HSE06 predicts that the KScO2 (11-20) surface (P63/mmc) (8.0 Å thick film) has a theoretical band gap of 3.33 eV. PBEsol+D3(BJ) gives NpAsS (P4/nmm) a density of states within about 0.2 eV of the Fermi level of 1.800 states/eV per atom, a spin polarisation near the Fermi level of 85.13 % and a largest spin moment on one atom of 3.265 μB. r2SCAN gives V_O (q = 0) (site 3 of 3) in Ti4CO5 (P-1) (relative to the pure elements, supercell of 30 atoms) a formation energy of 5.54 eV. DD-RSH-CAM predicts that SrAgO2 (C2/m) has a theoretical widest gap near the Fermi level of 1.814 eV and a theoretical gap between filled and empty levels of 1.814 eV. BEEF-vdW predicts that a (010)-cut slab of LiFePb2O6 (thickness ≈ 8 Å, indices referred to the ordered cell, Hf substituted for the outermost Pb) has a work function of 5.35 eV. optB86b-vdW gives a (110)-cut slab of Sr2CaMg3 (thickness ≈ 9 Å, indices referred to the ordered cell) a work function of 3.10 eV. PET-OMat-S (machine-learned potential) gives Ca4PtAu (P4/mmm) (remark: without LO-TO splitting) a highest zone-center phonon frequency of 212 cm-1. r2SCAN gives the LaNi2BiSb (100) surface (P4/nmm) (9.1 Å thick film) a mean distance to the nearest neighbour of 2.597 Å, a distance between the film's outermost nuclei of 7.644 Å and a shortest distance between two atoms of 2.506 Å. HSE06+D3(BJ) predicts that a 2D slab of NbTi2SnS8 (C2) (3-layer) has a work function of 5.67 eV. r2SCAN gives Sn_Ti (q = 0) in TiV2Sn (P42/mmc) (32-atom supercell) a largest shift of a host atom of 0.172 Å. AM05 predicts that a neutral H interstitial in Ca4Al3Si (Pmm2) (32-atom cell) has a density of states within about 0.4 eV of the Fermi level of 0.582 states/eV per atom. AM05 gives Ga_Cd (site 1 of 2) in MgCdTe2 (P1) (1 out of 8) (remark: doubtful: the moment doesn't fit the electron count, so bands are partly filled on this k-mesh) a net spin moment of the cell of 0.833 μB and a largest spin moment on one atom of 0.197 μB. SCAN+rVV10 predicts that V_Ge (q = 0) in Ti3TaGe2Si6 (C222) (relative to the pure elements, supercell of 24 atoms) (remark: doubtful: it includes the strain energy of another functional's geometry) has a formation energy of 2.29 eV. r2SCAN predicts that NbCrNi14 (P4/mmm) has a density of states within about 0.4 eV of the Fermi level of 1.100 states/eV per atom, a spin polarisation near the Fermi level of -41.19 % and a largest spin moment on one atom of 2.466 μB. r2SCAN predicts that ScAsTe (Pnma) has a hole mass (harmonic mean over directions) of 0.355 m_e. PET-OMat-S (machine-learned potential) predicts that CuHg2AlTe3Se (Pc) has a transverse speed of sound in a polycrystal of 1.617 km/s and an elastic Debye temperature of 172.5 K.